First-principles data

Task: estimate the r2SCAN result for an In atom (with a share of the trapped electrons; neighbours O at 2.14, 2.22, 2.24, 2.41 and 2.47 Å; nearest metal Zn at 2.61 Å; 2.01 Å from the defect) at an O vacancy holding one H (charge -1; as H on metal; the missing O was bonded to 3 In and 1 Zn; nearest metals Zn at 1.7 Å, In at 2.0 Å, In at 2.3 Å, In at 2.3 Å and Zn at 3.0 Å) in amorphous InGaZnO4 (remark: not checked against measurements; a learned potential made the glass; it may ionize in a larger cell; metals trap two of the electrons, and in HSE06 such forms are almost never as stable as charge +1; without the cell's charged background, about 0.2 eV higher per unit of positive charge; with the core hole its sign may differ).
Answer: initial-state In 1s binding energy relative to the average for indium in the defect-free film -0.21 eV and initial-state indium 1s core-electron binding energy minus that of the same atom without the defect 0.07 eV